First-principles data

Bi3SbTe6 (R3m, no. 160), ε_biax = -1.5% in the (0001) plane / r2SCAN+D3(BJ) / strain normal to the (0001) plane: 1.719 %
VCr2AlO6 (R3), +2% biaxial strain in the (0001) plane / GGA-PBE (remark: not the ground state) / strain normal to the (0001) plane: -1.738 %
In3AlO6 (R3), +2.4% biaxial strain in the (0001) plane / GGA-PBE / strain normal to the (0001) plane: -1.956 %
ZnMgO2 (R-3m, no. 166), ε_biax = +1.5% in the (0001) plane / GGA-PBE / strain normal to the (0001) plane: -0.854 %
ZrW3S4Se4 (P-6m2, no. 187), ε_biax = -1.2% in the (0001) plane / PBE+D3(BJ) / strain normal to the (0001) plane: 0.542 %
ZnMg (P-6m2, no. 187), ε_biax = +1.5% in the (0001) plane / LDA / strain normal to the (0001) plane: -0.698 %
Cd2OS (P3m1, no. 156), ε_biax = +2.4% in the (0001) plane / GGA-PBEsol / strain normal to the (0001) plane: -2.498 %
Ge3Si3N8 (P-6, no. 174), ε_biax = +2% in the (0001) plane / GGA-PBE / strain normal to the (0001) plane: -0.738 %